## CePa2O7 (R-3m)
r2SCAN+U results
calculated band gap: 1.73 eV

## Cd3AsI3 (Amm2)
HSE06 results
calculated least direct gap: 1.65 eV

## MgTiTe2 (P-3m1)
r2SCAN results
energy of formation: -0.85 eV per atom

## ScNi2B2 (I4/mmm)
r2SCAN results
remark: the magnetic order is undecided
largest atomic moment: 0.12 μB
magnetisation: 0.07 T
size of the spin polarisation at Fermi level: 13 %
lead of parallel spins over the best other order: 1.2 meV per magnetic atom